Calculated properties

cubic N1 Ti3 Zn3 [Fd-3m], P_N, substituted fraction x = 1/4 by DFT-HSE06 => substitutional energy 1.5 eV
KAgF3 [Pm-3m] by DFT (LDA) => formation energy -2.0 eV/atom
monoclinic S3 Sc2 [C2/c], neutral Vac_Sc (site 1 of 2), 30-atom supercell, Sc-rich conditions by mBEEF (remark: doubtful: it includes the strain energy of another functional's geometry) => formation enthalpy 9.1 eV
(010) monoclinic Ca3 Pd2 Sn3 surface [C2/m], 11.5-Å-thick slab by DFT-PBEsol => WF 4.0 eV